| Formula | Space group | Theory | Remark | Result | experiment |
|---|---|---|---|---|---|
| Cu2PdCl4 | Cmce | HSE06 | - | computed min. direct gap 1.80 eV; ρ 4.37 g/cm³; energy above the convex hull of competing phases 67 meV per atom | - |
| molybdenum(VI) tetrachloride oxide (MoOCl4) | I4 | r2SCAN+rVV10 | - | formation energy from the elements -1.32 eV atom⁻¹ | MoOCl4 (phase not stated): formation enthalpy -652.16 kJ/mol, or -1.1265 eV/atom |
| Li4PdCdGe2 | R3m | r2SCAN | - | V/N 15.0 Å³ per atom | - |
| Ba3MgPa2O9 | P-3m1 | TASK | - | computed E_gap 3.87 eV | - |
| CrN | R-3m | r2SCAN | - | net magnetization 0.00 Bohr magnetons per atom | - |
| Mn2VO5 | C2/c | a study of an altermagnet's splitting in HSE06 (with r2SCAN+U's k-mesh correction) | from a coarse k-mesh | average altermagnetic splitting ⟨ΔE⟩ from HSE06 0.082 eV | - |
| K2PdI2Br4 | Cm | r2SCAN | - | V/N 33.2 Å³ per atom | - |
| Li4Mg3HgAs4 | P-43m | PBEsol, fully quasi-harmonic | - | average linear CTE at room temperature from full quasi-harmonic PBEsol calculations 18.6 ×10⁻⁶ K⁻¹ | - |